With SevenNet-l3i5 (machine-learned potential), we obtain for a gold-for-silver substitution (AuAg) in tetragonal Al₂AgSc₂ (P4/mbm) (1 in every 6 substituted) an energy of substitution of -1.00 eV.
Calculations on the (101̄1) face of rhombohedral Y₂La₃ (R3̄m) (9.3 Å thick film) with r2SCAN yield an average nearest-neighbour interatomic distance of 3.490 Å, a distance between the top and bottom atomic planes of the slab of 8.479 Å and a minimum atomic pair distance r_min of 3.433 Å.